Crystal, Symmetry, System, Theory, Volume [Å³ per atom]
Ta2FeSi2, P4/mbm, at 6 GPa, mBEEF, 13.4
ordered In0.8Al0.2P0.8Sb0.2, Imm2, "biaxial ε_∥ = -3%, (001) plane", GFN1-xTB (tight binding), 25.9
CaSn2Bi2, P63/mmc, -, GGA-PBEsol, 36.3
Al5BNP3As2, Pm, -, GGA-PBEsol, 17.6